Computed values

With PBEsol, we obtain for Sr$_4$HfZrTi$_2$O$_{12}$ (space group Pmm2, #25) (remark: doubtful: the cell and its end members may not have kept one structure) a mixing energy relative to Sr$_2$HfTiO$_6$ and Sr$_2$ZrTiO$_6$ in the Amm2 structure of 0.039 meV per atom.